Calculated properties

formula & symmetry & case & functional & remark & result \\
\hline
Hf3AuCu2Zn3 & P-62m & - & MACE-MPA-0 (machine-learned potential) & doubtful: it relaxed to a cell whose proportions differ from the given one's by over 8% & shear modulus (Hill average) 39.38 GPa; Young's modulus (Hill average) 106.8 GPa; elastic constant C11 184.9 GPa; elastic constant C12 78.13 GPa; elastic constant C13 114.5 GPa; elastic constant C33 130.9 GPa \\
Pd6MnCr & No. 123 & Cu at the Mn position, 1 in 4 & PBEsol & - & density of states within about 0.4 eV of the Fermi level 1.194 states/eV per atom; spin polarisation near the Fermi level 33.23 %; net spin moment of the cell 22.21 μB; largest spin moment on one atom 3.895 μB \\
Mg16O4AsS11 & No. 8 & - & PBEsol+SOC & - & largest spin moment on one atom 0.319 μB; largest orbital moment on one atom, in size 0.040 μB \\
ordered CdSi0.5Ge0.5P2 & No. 82 & - & PBEsol & - & longitudinal speed of sound in a polycrystal 5.490 km/s; transverse speed of sound in a polycrystal 2.993 km/s; elastic Debye temperature 357.2 K \\
AcBr2I & No. 63 & neutral Br-on-I antisite defect, 24-atom cell & r²SCAN+D3(BJ) & - & mean outward shift of the defect site's first shell of neighbours -0.017 Å; largest shift of a host atom 0.072 Å \\
AuBaO2 & No. 194 & S at the O position, 1 in 16 & PBEsol & - & substitution energy 1.56 eV \\
ordered SnZr0.5Ti0.5S2Se2 & No. 2 & - & r²SCAN+D3(BJ) & - & volume 23.7 Å³/atom \\
ordered In0.75Ga0.25Te0.5Se0.5 & No. 160 & neutral Te vacancy defect (site 1 of 2), 32-atom cell, from the pure elements & r²SCAN+D4+SOC & doubtful: it includes the strain energy of another functional's geometry & formation energy 1.94 eV \\